1. anatase TiO2 (space group #141), silicon interstitial migration, path: the lowest for long-range travel, charge +4: r²SCAN (remark: not checked against measurements) lowest principal value of the saddle's elastic dipole less the ground state's orientation average (positive if it expands the crystal) -4.4 eV, middle principal value of the saddle's elastic dipole less the ground state's orientation average (positive if it expands the crystal) -3.4 eV, highest principal value of the saddle's elastic dipole less the ground state's orientation average (positive if it expands the crystal) -0.3 eV
2. beta-Si3N4 (space group #176), silicon interstitial, total magnetic moment 1 μB for q = -1 and 0 μB for q = -2: r²SCAN mass-weighted displacement ΔQ between the charge states (-1/-2) 4.41 amu^½ Å, largest displacement of an atom between the charge states (-1/-2) 0.40 Å
3. Cu–Pt pair (neutral atoms, isolated), lowest state found, V(r)/(Z_1Z_2e²/4πε_0r): scalar-relativistic r²SCAN (remark: not checked against measurements) screening function (0.35 Å apart) 0.0851, screening function (0.4 Å apart) 0.0660, screening function (0.45 Å apart) 0.0522, screening function (0.5 Å apart) 0.0417, screening function (0.6 Å apart) 0.0264, screening function (0.7 Å apart) 0.0167
4. pristine Mo(110), triethylaluminium adsorbed, lateral cell area 1.12 nm², under 10 Pa of gas: transition-state theory on rev-vdW-DF2//r²SCAN+rVV10 (remark: this method missed its lab check on desorption) log10 of the equilibrium fractional coverage by the intact molecule, ignoring reactions (250 °C) 0.0